formula; space group; functional; remark; excess enthalpy over a mechanical mixture of P4/nmm MgAgBi and P4/nmm MgAgSb [meV atom⁻¹]
BiAg2Mg2Sb; Imma; r2SCAN+D3(BJ); doubtful: the cell and its end members may not have kept one structure; 5.904